According to harmonic transition-state theory on r2SCAN+rVV10//rev-vdW-DF2, the splitting of adsorbed BH2N(C(CH3)(NCH3))(CH3) into surface-bound BH2 and N,N'-dimethylacetamidinate fragments on the (10-15) face of ruthenium (Me-amd: N,N'-dimethylacetamidinate) (remark: the same calculation in rev-vdW-DF2 missed its lab check on barriers; a lower, chelated state may have been missed) has a log10 of the forward rate coefficient in s⁻¹ at 200 °C of 5.4, a log10 of the forward rate coefficient in s⁻¹ at 300 °C of 6.9 and a log10 of the forward rate coefficient in s⁻¹ at 400 °C of 7.9.
According to harmonic transition-state theory on RPBE//rev-vdW-DF2, the reaction N(CH3)2* → CH3NCH2* + H* on Al-terminated D023-ZrAl3(110) has a log10 of the forward rate coefficient in s⁻¹ at 200 °C of -0.7, a log10 of the forward rate coefficient in s⁻¹ at 300 °C of 1.8, a log10 of the forward rate coefficient in s⁻¹ at 400 °C of 3.5 and a log10 kb (s⁻¹ per site, unit coverages) at 300 °C of 11.1.
According to harmonic transition-state theory on r2SCAN+rVV10//rev-vdW-DF2, the decomposition of surface-bound CH3CH2I to surface-bound CH3CHI and H on Mo(110) with 3.6 coadsorbed PF3 per nm² (1.12 nm² surface supercell) (remark: the same calculation in rev-vdW-DF2 missed its lab check on clean surfaces' barriers; the path may rise further; only an estimate, as no saddle converged; further bonds break past the saddle) has a log10 of the forward rate coefficient in s⁻¹ at 200 °C of -1.1, a log10 of the forward rate coefficient in s⁻¹ at 300 °C of 1.6 and a log10 of the forward rate coefficient in s⁻¹ at 400 °C of 3.5.
According to harmonic transition-state theory on r2SCAN+rVV10//rev-vdW-DF2, the RhCl(PF3)2* + Al* → Rh(PF3)2* + AlCl* step on the (211) surface of Rh (remark: the same calculation in rev-vdW-DF2 missed its lab check on barriers; a bond is so stretched that an adsorbate may be little more than its pieces; the barrier may be far too high, as the path may not begin at the reactant's lowest pose; the path may not begin at the reactant's pose; the slab's lower magnetic state isn't used; further bonds break past the saddle) has a log10 of the forward rate constant in site⁻¹ s⁻¹ at 200 °C and unit coverages of 4.0, a log10 of the forward rate constant in site⁻¹ s⁻¹ at 300 °C and unit coverages of 5.5 and a log10 of the forward rate constant in site⁻¹ s⁻¹ at 400 °C and unit coverages of 6.5.
At the harmonic transition-state theory on optB88-vdW//rev-vdW-DF2 level, CHCCC* dissociation into CCCC* + H* on ScSi(010) (Sc/Si termination, c < a < b setting) (remark: the same calculation in rev-vdW-DF2 missed its lab check on barriers) shows a log10 of the forward rate coefficient in s⁻¹ at 200 °C of 0.7, a log10 of the forward rate coefficient in s⁻¹ at 300 °C of 2.9, a log10 of the forward rate coefficient in s⁻¹ at 400 °C of 4.4 and a log10 kb (s⁻¹ per site, unit coverages) at 300 °C of 1.7.
According to harmonic transition-state theory on RPBE//rev-vdW-DF2, the reaction Al(N(CH3)2)3* → Al(N(CH3)2)2* + N(CH3)2* on Al/Ni-terminated NiAl(110) precovered with 2.4 dmap per nm² (1.64 nm² cell, dmap: 1-dimethylamino-2-propoxide) (remark: the surface itself rearranges; the layer rearranges into a higher form than its reference, and a lower one may exist; the layer has a lower arrangement that the search missed; may be too fast, as any rise to the separated fragments isn't counted; the reactant is unbound in this method, so this means little) has a log10 of the forward rate coefficient in s⁻¹ at 200 °C of 6.0, a log10 of the forward rate coefficient in s⁻¹ at 300 °C of 7.3 and a log10 of the forward rate coefficient in s⁻¹ at 400 °C of 8.2.
At the harmonic transition-state theory on optB88-vdW//rev-vdW-DF2 level, the surface step SiHOC(CH3)(CHC(CH3)(O))* → SiOC(CH3)(CHC(CH3)(O))* + H* on the Ir(100) surface (remark: the same calculation in rev-vdW-DF2 missed its lab check on barriers; the barrier may be far too high, as the top wasn't joined to the reactant; no saddle, as the path falls straight to the products) shows a log10 of the forward rate coefficient in s⁻¹ at 200 °C of 7.3, a log10 of the forward rate coefficient in s⁻¹ at 300 °C of 8.4, a log10 of the forward rate coefficient in s⁻¹ at 400 °C of 9.2 and a log10 kb (s⁻¹ per site, unit coverages) at 300 °C of 5.1.
At the harmonic transition-state theory on optB88-vdW//rev-vdW-DF2 level, Al(CH3CH(CH2)CH3)2* + RuCl2(CO)3* → Al(CH3CH(CH2)CH3)2Cl* + RuCl(CO)3* on the Al/Ru-terminated RuAl(110) surface (remark: the same calculation in rev-vdW-DF2 missed its lab check on barriers; the saddle has no imaginary mode on a rigid slab) shows a log10 of the forward rate constant in site⁻¹ s⁻¹ at 200 °C and unit coverages of 12.2, a log10 of the forward rate constant in site⁻¹ s⁻¹ at 300 °C and unit coverages of 12.2, a log10 of the forward rate constant in site⁻¹ s⁻¹ at 400 °C and unit coverages of 12.2 and a log10 kb (s⁻¹ per site, unit coverages) at 300 °C of 5.7.